According to RPBE//rev-vdW-DF2, the reaction HfCp2Cl2* → HfCpCl2* + (Cp)* on Si-terminated HfSi(210) (axes b < c < a) (remark: DFT didn't follow the whole path) has a reaction barrier measured from the adsorbed reactant of 1.03 eV and a transition-state energy relative to the gas-phase reactant of 0.82 eV.
At the r2SCAN+rVV10//rev-vdW-DF2 level, NiCl2* dissociation to NiCl* and Cl* on the Ni/Si-terminated NiSi(111) surface with 2.6 preadsorbed Si atoms per nm² (1.16 nm² cell) (remark: the same calculation in rev-vdW-DF2 missed its lab check on clean surfaces' barriers; it may split as it lands) shows a reaction barrier measured from the adsorbed reactant of 0.24 eV.